| Compound | Space group | Method | Remark | Elastic modulus C11 [GPa] | Elastic modulus C12 [GPa] | Elastic modulus C13 [GPa] | Elastic modulus C33 [GPa] | Elastic modulus C44 [GPa] |
|---|---|---|---|---|---|---|---|---|
| InB2N2P | P3m1 | DFT-r2SCAN | doubtful: the cell is unstable against strain in DFT | -149.9 | 540.6 | 90.48 | 476.7 | 71.47 |